Computed values

DFT-PBEsol predicts that VNi5As [P4/mmm] has a lowest zone-center optical phonon frequency (negative if imaginary) of 151.0 1/cm. DFT-PBEsol predicts that 2H β-CuCNS (uniaxial strain ∥ [1-100]: -1.6%) has a lowest zone-center optical phonon frequency (negative if imaginary) of 17.83 1/cm, a mean electronic dielectric constant ε_∞ of 5.012 and a n_avg (long-wavelength limit, mean over directions) of 2.239. PET-OMat-S (machine-learned potential) predicts that CaPd2SiP [I4mm] has a lowest zone-center optical phonon frequency (negative if imaginary) of 80.05 1/cm. SevenNet-0 (machine-learned potential) gives MgAl2N [P63/mmc] (remark: doubtful: it relaxed to a cell whose proportions differ from the given one's by over 8%) a lowest zone-center optical phonon frequency (negative if imaginary) of 26.02 1/cm. DFT (LDA) gives A15 V3Ge [Pm-3n] a lowest zone-center optical phonon frequency (negative if imaginary) of 115.7 1/cm. MACE-MPA-0 (machine-learned potential) gives Ti2TaNbCo2Al10 [I4/mmm] a lowest zone-center optical phonon frequency (negative if imaginary) of 75.06 1/cm. PET-OMat-S (machine-learned potential) gives B4N2PBi [Cm] a lowest zone-center optical phonon frequency (negative if imaginary) of 80.87 1/cm. r2SCAN+D3(BJ) gives C4H16Cl4FeN2 [P21/c] (at 0.5 gigapascals) a lowest zone-center optical phonon frequency (negative if imaginary) of 33.63 1/cm. MACE-MPA-0 (machine-learned potential) gives Al8AsPS4 [Amm2] a lowest zone-center optical phonon frequency (negative if imaginary) of -48.44 1/cm. SevenNet-l3i5+D3(BJ) (machine-learned potential) predicts that C3F3BrN2S3 [P21/m] (remark: doubtful: it relaxed to a cell whose proportions differ from the given one's by over 8%) has a lowest zone-center optical phonon frequency (negative if imaginary) of -52.61 1/cm. MACE-MPA-0 (machine-learned potential) predicts that PdNiSn [P4/nmm] has a lowest zone-center optical phonon frequency (negative if imaginary) of 51.40 1/cm. HSE06+D3 gives AsCl3 [R-3] (at 8 gigapascals) a lowest zone-center optical phonon frequency (negative if imaginary) of 87.82 1/cm. MEAM (force field) gives Mn3Ni5 [Cmmm] (remark: doubtful: it relaxed to a cell whose proportions differ from the given one's by over 8%) a lowest zone-center optical phonon frequency (negative if imaginary) of 144.6 1/cm. PET-OMat-S (machine-learned potential) gives ScPb2NbO6 [P4/mmm] a lowest zone-center optical phonon frequency (negative if imaginary) of -202.3 1/cm. PET-OMat-S (machine-learned potential) gives Ti3Nb3Au2 [R32] a lowest zone-center optical phonon frequency (negative if imaginary) of 86.17 1/cm. PBEsol+D3(BJ) predicts that SrGa2 [P6/mmm] has a lowest zone-center optical phonon frequency (negative if imaginary) of 73.56 1/cm. MACE-MPA-0 (machine-learned potential) predicts that Ca3Mn2FeO9 [P3m1] has a lowest zone-center optical phonon frequency (negative if imaginary) of -179.2 1/cm. DFT-PBEsol predicts that NiCu7 [I4/mmm] has a lowest zone-center optical phonon frequency (negative if imaginary) of 136.4 1/cm. PET-OMat-S (machine-learned potential) predicts that Ta3W2Ru [Cmmm] has a lowest zone-center optical phonon frequency (negative if imaginary) of 108.4 1/cm. CHGNet 0.3.0 (machine-learned potential) gives KMn3O6 [C2/m] a lowest zone-center optical phonon frequency (negative if imaginary) of 62.68 1/cm. DFT-PBEsol gives LaPd6Bi [P4/mmm] a lowest zone-center optical phonon frequency (negative if imaginary) of 74.19 1/cm. SevenNet-l3i5 (machine-learned potential) gives Pt2Pd5 [C2/m] a lowest zone-center optical phonon frequency (negative if imaginary) of 89.19 1/cm. PET-OMat-S (machine-learned potential) gives NiAu2Cu5 [Pmmm] a lowest zone-center optical phonon frequency (negative if imaginary) of 67.30 1/cm. MACE-MPA-0 (machine-learned potential) gives K2IrBr5 [P4/mmm] a lowest zone-center optical phonon frequency (negative if imaginary) of -39.13 1/cm.